{"formula": "bare cubic TaN(100), distorted", "case": "HfCl4 adsorbed on a full inhibitor layer of bis(dimethylamino)dimethylsilane (bound by SiMe2(NMe2)2 → SiC4H12N* + C2H6N*; 1.3 per nm²), 1.54 nm² cell", "xc": "transition-state theory on optB88-vdW//r2SCAN+rVV10", "remark": "not checked against measurements; its electronic state is in doubt; the ideal slab's distortion is peculiar to this cell; with estimated vibrations", "activation energy for molecular desorption from the Arrhenius equation at 250 °C [eV]": 1.41, "log10 of the first-order rate constant for molecular desorption in s⁻¹ at 150 °C": 1.2, "log10 of the first-order rate constant for molecular desorption in s⁻¹ at 250 °C": 4.4, "log10 of the first-order rate constant for molecular desorption in s⁻¹ at 350 °C": 6.6}
{"formula": "pristine Cu(100)", "case": "reaction MoCl5 → MoCl5* (between the inhibitors) at a full inhibitor layer of butanethiol (bound by BuSH → C4H9S* + ½ H2; 5.9 per nm²), less one molecule per cell,, 1.01 nm² cell", "xc": "rev-vdW-DF2//r2SCAN+rVV10", "remark": "not checked against measurements; the adsorbed precursor is ionized, so this holds only at about one per cell; the inhibitors move aside, over an unknown barrier; the reference layer relaxed to a lower form; the top may be a constrained point on the way into the layer", "activation barrier from the adsorbed state [eV]": 0.55}
{"formula": "pristine Mo(110)", "case": "reaction Mo(CO)6 → Mo(CO)5* + CO* at a full inhibitor layer of (dimethylamino)trimethylsilane (bound by SiMe3(NMe2) → SiC5H14N* + ½ H2; 2.0 per nm²), 1.54 nm² cell, gas at 10 Pa", "xc": "transition-state theory on rev-vdW-DF2//r2SCAN+rVV10", "remark": "not checked against measurements; from a constrained structure, not a true saddle; its electronic state is in doubt; the inhibitors move aside, over an unknown barrier; the rate leaves out the wait in a deeper state, so may be far too fast; the top may be a constrained point on the way into the layer; with estimated vibrations", "common logarithm of the net per-site reaction rate in s⁻¹ at 150 °C, competition from other reactions ignored": -9.1, "common logarithm of the net per-site reaction rate in s⁻¹ at 250 °C, competition from other reactions ignored": -8.0, "common logarithm of the net per-site reaction rate in s⁻¹ at 350 °C, competition from other reactions ignored": -7.2}
{"formula": "AlN(0001), with NH2 on three in four of the top Al atoms and NH3 on the rest, carrying the product of N-H* + RuCp2 → N-Ru(C5H5)* + CpH", "case": "H2 adsorbed, 1.00 nm² cell", "xc": "r2SCAN+rVV10", "remark": "not checked against measurements; the polar slab has an unscreened field; the reference surface relaxed to a lower form", "adsorption energy of the intact molecule, negative when bound [eV]": -0.07}
{"formula": "methylated amorphous SiO2 (a model of SiOCH), with 2.8 Si-CH3 and 1.4 OH per nm²", "case": "reaction Ru(tmm)(CO)3 → Ru(tmm)(CO)2* + CO (Ru(tmm)(CO)3 = tricarbonyl(trimethylenemethane)ruthenium) at a full inhibitor layer of bis(dimethylamino)dimethylsilane (bound by SiMe2(NMe2)2 + H* → SiC4H12N* + C2H7N; 0.7 per nm²), 1.45 nm² cell", "xc": "rev-vdW-DF2//r2SCAN+rVV10", "remark": "not checked against measurements; a spectator ligand has slipped on or left its metal; from a constrained structure, not a true saddle; one patch of a glass that a learned potential made; the constraint may raise the top; the slab may have a lower form; the true top may be higher", "ETS relative to the separated reactants [eV]": 2.04, "change in transition-state energy on inhibition, inhibited minus uninhibited, most favourable site on each surface [eV]": 0.83}
{"formula": "bare TiN(100)", "case": "reaction Ru(cymene)(chd) → Ru(cymene)* + chd* (Ru(cymene)(chd) = (1,3-cyclohexadiene)(p-cymene)ruthenium) at a full inhibitor layer of acetic acid (bound by AcOH → C2H3O2* + ½ H2; 5.6 per nm²), less one molecule per cell,, 1.78 nm² cell, gas at 10 Pa", "xc": "transition-state theory on optB88-vdW//r2SCAN+rVV10", "remark": "not checked against measurements; from a constrained structure, not a true saddle; the final products' energy is unknown; with estimated vibrations", "common logarithm of the net per-site reaction rate in s⁻¹ at 150 °C, competition from other reactions ignored": -50.5, "common logarithm of the net per-site reaction rate in s⁻¹ at 250 °C, competition from other reactions ignored": -41.3, "common logarithm of the net per-site reaction rate in s⁻¹ at 350 °C, competition from other reactions ignored": -35.0}
{"formula": "pristine W(110)", "case": "reaction AlEt3 → C6H14Al* + H* (by C-H scission; AlEt3 = triethylaluminium) at a full inhibitor layer of butanethiol (bound by BuSH → C4H9S* + ½ H2; 6.1 per nm²), 1.48 nm² cell, gas at 10 Pa", "xc": "transition-state theory on r2SCAN+rVV10", "remark": "not checked against measurements; from a constrained structure, not a true saddle; the final products' energy is unknown; with estimated vibrations", "common logarithm of the net per-site reaction rate in s⁻¹ at 150 °C, competition from other reactions ignored": -40.0, "common logarithm of the net per-site reaction rate in s⁻¹ at 250 °C, competition from other reactions ignored": -33.0, "common logarithm of the net per-site reaction rate in s⁻¹ at 350 °C, competition from other reactions ignored": -28.2}
{"formula": "bare CoSi2(111), ending in a Si-Co-Si trilayer", "case": "MoO2Cl2 adsorbed on a full inhibitor layer of (dimethylamino)trimethylsilane (bound by SiMe3(NMe2) → SiC5H14N* + H*; 2.7 per nm²), 1.10 nm² cell", "xc": "transition-state theory on optB88-vdW//r2SCAN+rVV10", "remark": "not checked against measurements; it binds more strongly between the inhibitors; rates may be too high at low temperature; with estimated vibrations", "log10 of the first-order rate constant for molecular desorption in s⁻¹ at 250 °C": 11.4, "log10 of the first-order rate constant for molecular desorption in s⁻¹ at 400 °C": 12.6}
{"formula": "amorphous Si3N4 with surface densities of 4.3 NH2 and 4.3 NH per nm²", "case": "reaction [C8H17O3P]H* + Ru(EtCp)2 → [C8H17O3P]Ru(EtCp)* + EtCpH (Ru(EtCp)2 = bis(ethylcyclopentadienyl)ruthenium) at a full inhibitor layer of octylphosphonic acid (bound by OctPO3H2 + NH2* → PC8H18O3* + NH3; 4.3 per nm²), less one molecule per cell,, 1.16 nm² cell, gas at 10 Pa", "xc": "transition-state theory on r2SCAN+rVV10", "remark": "not checked against measurements; from a constrained structure, not a true saddle; its edge-sharing tetrahedra may be unusually reactive; one patch of a glass that a learned potential made; the reference layer relaxed to a lower form; the slab has a lower form; with estimated vibrations", "Arrhenius activation energy for reaction from the adsorbed state (250 °C) [eV]": 1.71, "log10(A / s⁻¹) for the reaction from the adsorbed state at 250 °C": 12.9, "log10(k/s⁻¹) from the adsorbed state at 250 °C": -3.5, "log10(k_−1/s⁻¹) for the reverse step at 250 °C": 10.4, "log₁₀ of the forward reaction rate per surface site (s⁻¹) at 250 °C, back reaction ignored": -12.9}
{"formula": "non-crystalline HfO2 with 6.7 surface OH groups per square nanometer", "case": "(cyclopentadienyl)indium adsorbed on a full inhibitor layer of (dimethylamino)trimethylsilane (bound by SiMe3(NMe2) + H* → SiC3H9* + C2H7N; 2.5 per nm²), 1.19 nm² cell", "xc": "rev-vdW-DF2//r2SCAN+rVV10", "remark": "not checked against measurements; one patch of a glass that a learned potential made", "adsorption energy of the intact molecule, negative when bound [eV]": -0.54}
{"formula": "Si(110) slab with one H adsorbed on each Si atom of the top layer", "case": "bis(cyclopentadienyl)ruthenium adsorbed, 1.25 nm² cell", "xc": "ωB97M-V//r2SCAN+rVV10", "remark": "not checked against measurements", "adsorption energy of the intact molecule, negative when bound [eV]": -0.51}
{"formula": "native cobalt oxide, modelled as wurtzite CoO(0001) with 5.7 bridging OH/nm²", "case": "MoO2Cl2 adsorbed on a full inhibitor layer of butylphosphonic acid (bound by BuPO3H2 → PC4H10O3* + H*; 2.8 per nm²), less one molecule per cell,, 1.40 nm² cell", "xc": "r2SCAN+rVV10", "remark": "not checked against measurements; includes a rearrangement of the surface", "adsorption energy of the intact molecule, negative when bound [eV]": -2.20}
{"formula": "amorphous MoO3 with 4.1 OH per nm² (a model of molybdenum's native oxide), carrying the product of O-H* + MoO2(acac)2 → O-MoO2(acac)* + Hacac", "case": "reaction MoO2(acac)* + H2 → (MoO2(acac)·H2)* (with its H-H bond parted), 1.46 nm² cell, gas at 10 Pa", "xc": "transition-state theory on HSE06-D3(BJ)//r2SCAN+rVV10", "remark": "not checked against measurements; from a constrained structure, not a true saddle; one patch of a glass that a learned potential made; the precursor's own reaction is doubtful; with estimated vibrations", "common logarithm of the net per-site reaction rate in s⁻¹ at 150 °C, competition from other reactions ignored": -17.0, "common logarithm of the net per-site reaction rate in s⁻¹ at 250 °C, competition from other reactions ignored": -13.0, "common logarithm of the net per-site reaction rate in s⁻¹ at 350 °C, competition from other reactions ignored": -10.3, "common logarithm of the net per-site reaction rate in s⁻¹ at 450 °C, competition from other reactions ignored": -8.3}
{"formula": "non-crystalline Ta2O5 with 4.7 surface OH groups per square nanometer", "case": "dicarbonyl(methylcyclopentadienyl)(nitrosyl)molybdenum adsorbed, 1.27 nm² cell, gas at 10 Pa", "xc": "transition-state theory on HSE06-D3(BJ)//r2SCAN+rVV10", "remark": "not checked against measurements; one patch of a glass that a learned potential made; the slab has a lower form", "log10(equilibrium coverage) of the molecularly adsorbed species at 250 °C, as a fraction of sites and with reactions neglected": -1.1}
{"formula": "non-crystalline Al2O3 with 7.2 surface OH groups per square nanometer", "case": "reaction C6H15OSi* + H2 → C6H16OSi + H* at a full inhibitor layer of butyl(dimethylamino)dimethylsilane (bound by SiMe2(nBu)(NMe2) + H* → SiC6H15* + C2H7N; 2.7 per nm²), 1.11 nm² cell", "xc": "rev-vdW-DF2//r2SCAN+rVV10", "remark": "r2SCAN+rVV10 missed its lab check on layers' densities and losses; one patch of a glass that a learned potential made; the slab has a lower form", "activation barrier from the adsorbed state [eV]": 1.83, "ETS relative to the separated reactants [eV]": 1.78, "ΔE_rxn (separated reactants → adsorbed products) [eV]": 1.75, "ΔE_rxn (separated reactants → separated products) [eV]": 2.08, "energy cost of desorbing the volatile by-product [eV]": 0.33}
{"formula": "Si0.5Ge0.5(100)-(2×1) slab with one Cl adsorbed on each atom of the surface dimers", "case": "reaction SiCl4 → SiCl3* + Cl* (opening one of the surface's Si-Ge bonds), 1.22 nm² cell, gas at 10 Pa", "xc": "transition-state theory on optB88-vdW//r2SCAN+rVV10", "remark": "r2SCAN+rVV10 missed its lab check on sticking probabilities; one random arrangement of the alloy; the product can fall back, so it assumes a further step that takes 1 s", "common logarithm of the net per-site reaction rate in s⁻¹ at 150 °C, competition from other reactions ignored": -29.1, "common logarithm of the net per-site reaction rate in s⁻¹ at 250 °C, competition from other reactions ignored": -24.3, "common logarithm of the net per-site reaction rate in s⁻¹ at 350 °C, competition from other reactions ignored": -22.4, "common logarithm of the net per-site reaction rate in s⁻¹ at 450 °C, competition from other reactions ignored": -21.1}
{"formula": "pristine Co(0001)", "case": "reaction MoCl5 → MoCl4* + Cl* at a full inhibitor layer of butanal (bound by butanal → C4H7O* + ½ H2; 6.1 per nm²), 1.47 nm² cell", "xc": "r2SCAN+rVV10", "remark": "an unconfirmed saddle; the inhibitors move aside, over an unknown barrier", "reacting Mo-Cl distance at the transition state [Å]": 3.05, "reacting Cl-Co distance at the transition state [Å]": 2.82}
{"formula": "pristine Ru(0001)", "case": "bis(ethylcyclopentadienyl)ruthenium adsorbed on a full inhibitor layer of butyl(dimethylamino)dimethylsilane (bound by SiMe2(nBu)(NMe2) → SiC8H20N* + ½ H2; 1.9 per nm²), less one molecule per cell,, 1.57 nm² cell, gas at 10 Pa", "xc": "transition-state theory on r2SCAN+rVV10", "remark": "not checked against measurements; the inhibitors move aside, over an unknown barrier; with estimated vibrations", "log10(equilibrium coverage) of the molecularly adsorbed species at 250 °C, as a fraction of sites and with reactions neglected": -2.9}
{"formula": "amorphous WO3 slab with a surface OH density of 4.1 per nm², modeling the native oxide on tungsten", "case": "(2,4-dimethylpentadienyl)(ethylcyclopentadienyl)ruthenium adsorbed, 1.46 nm² cell", "xc": "transition-state theory on HSE06-D3(BJ)//r2SCAN+rVV10", "remark": "not checked against measurements; one patch of a glass that a learned potential made", "activation energy for molecular desorption from the Arrhenius equation at 250 °C [eV]": 1.06, "log10 of the first-order rate constant for molecular desorption in s⁻¹ at 150 °C": 5.7, "log10 of the first-order rate constant for molecular desorption in s⁻¹ at 250 °C": 8.2, "log10 of the first-order rate constant for molecular desorption in s⁻¹ at 350 °C": 9.8, "log10 of the first-order rate constant for molecular desorption in s⁻¹ at 450 °C": 11.0}